Simulation summary

Within r2SCAN-L, hexagonal Pt2Al3 (space group P6_3/mmc) is found to have a cell volume per atom of 17.1 Å³ per atom.

Within AM05, spinel titanium(IV) sulfide (+3.38% [001]/[110] shear strain) is found to have an E(ε) − E(0) of 2.625 meV per atom and a τ of 1.319 GPa.

monoclinic TaPCl (space group Cm) (-2% (001) biaxial strain) was studied in DFT (r2SCAN), where its N(E) within ~0.2 eV of EF equals 0.328 states/eV per atom.

tetragonal MnAu3 (space group I4/mmm) was studied in hybrid DFT (HSE06) (remark: not the ground state), where its N(E) within ~0.2 eV of EF equals 0.240 states/eV per atom, its spin polarisation of the electronic states near the Fermi level equals -5.29 % and its largest atomic spin magnetic moment equals 4.551 μ_B.